Calculated properties

CrSiSe3 (R-3)
functional: r²SCAN+rVV10
principal EFG component Vzz at the Se site: 20.3 ×10²¹ V/m²
asymmetry parameter η of the Se EFG tensor: 0.30

AgHgSI (P212121)
functional: r²SCAN+rVV10
principal EFG component Vzz at the I site: -14.7 ×10²¹ V/m²
asymmetry parameter η of the I EFG tensor: 0.12
magnitude of the I quadrupole coupling constant: 244 MHz
highest nuclear quadrupole resonance frequency of iodine: 73.1 MHz